Compound  Symmetry  Functional  Atomic volume [A^3/atom]
YNbAsO  P4/nmm  r²SCAN  17.7
SrVHO2  P4/mmm  r²SCAN  11.3
Ni8Ga  I4/mmm  r²SCAN  10.8
Sr2AgUS5  Cmc21  r2SCAN+rVV10  24.2